* rearranged form of amorphous HfO2 with F, then modified (added HF: 0.8 per nm²), recoil ejection of OH from the surface, kick along the outward normal to the group OH as a whole, which has 2 O-Hf bonds to the surface and whose O lies 2.52 Å below the highest atom, 1.19 nm² cell at 0 K: r²SCAN+rVV10 on r²SCAN geometries (remark: not checked against measurements; a learned potential made the glass) frozen-fragment dissociation energy for loss of neutral OH 6.67 eV
* Si$_{0.5}$Ge$_{0.5}$(100) with each dimer's Si capped by OH and its Ge by H, in an anti-aligned (alternating-side) pattern along the row, recoil ejection of GeH from the surface, whole GeH group kicked along the outward surface normal, 3 Ge–Si bonds to the surface, group's Ge atom 2.14 Å below the topmost atom, 1.22 nm² cell, 0 K: PBEsol on r²SCAN geometries (remark: not checked against measurements) frozen-fragment dissociation energy for loss of neutral GeH 6.21 eV